First-principles data

Compound; Space group; Case; Method; Result; measured
Ba2PbTeO6; C2/m; -; DFT-HSE06; "theoretical least direct gap 4.09 eV; theoretical band gap with spin-orbit coupling 2.92 eV; density 7.23 g/cm³; energy above competing phases -8 meV/atom"; -
Yb2InGe2; P4/mbm, tetragonal; -; r²SCAN+rVV10; bulk modulus 65 GPa; -
Ag16Ta15MoO48; P1; -; DFT-r2SCAN; bulk modulus 186 GPa; -
Ti6Al2C; Fm-3m, cubic; -; OFR2; theoretical band gap 0.0 eV; -
RaPbCl2F2; P4mm; (111) surface; DFT-r2SCAN; surface energy 0.3 J/m²; -
Ru5Rh7; Cmmm, orthorhombic; -; DFT-r2SCAN; volume 14 Å³ per atom; -
Mg2Ag5Al; Pbam, orthorhombic; -; RPBE; adsorption energy of H by RPBE 0.15 eV; -
YPt2Si; Pnma, orthorhombic; (100) facet; DFT-r2SCAN; surface energy 1.6 J/m²; -
BaCu9Ga4; I4/mcm, tetragonal; -; DFT-r2SCAN; volume 15 Å³ per atom; -
BiSb7Te12; C2/m, monoclinic; interstitial cobalt; r²SCAN+rVV10, against HSE06's band edges; "defect's donor level, below the conduction-band bottom 0.18 eV; defect's acceptor level, above the valence-band top 0.31 eV; defect's deepest level, from the nearer band edge 0.18 eV"; -
La3Bi2Te; Immm, orthorhombic; -; r²SCAN+rVV10; formation energy -1.5 eV per atom; -
Er2Co2Sn; Immm; -; DFT-r2SCAN; volume 19 Å³ per atom; -
AgSb7Te16F48; P1, triclinic; -; r²SCAN+rVV10; theoretical band gap 0.7 eV; -
Ti15SiO32; P1, triclinic; -; DFT-r2SCAN; "shear modulus 86 GPa; Young's modulus 224 GPa"; -
Sr2H3I; P-3m1, trigonal; -; the study of doping limits (r²SCAN+rVV10, against HSE06's band edges); "n-type doping limit below the conduction-band bottom 0.26 eV; p-type doping limit above the valence-band top 1.40 eV"; -
rock-salt ZrN; Fm-3m, cubic; -; r²SCAN+rVV10; formation energy -2.0 eV per atom; formation enthalpy = -368.4 kJ/mol (B1)